| crystal | system | functional | remark | energy of the conduction valley at 0.25 of the way from K to H relative to the band edge in the undoped host [eV] | change upon doping in the energy offset from the CBM of the conduction valley at fractional position 0.25 on the path from K to H [eV] |
|---|---|---|---|---|---|
| 2H-WS2 (P63/mmc) with Sn on 4.17% of the W sites (7.7×10²⁰ cm⁻³) | bulk layered crystal, periodic array of neutral dopants, at the undoped r2SCAN+rVV10 lattice, no spin-orbit coupling | HSE06 on r²SCAN+rVV10 geometries | not checked against measurements; its carriers are neither clearly free nor bound | 0.122 | -0.038 |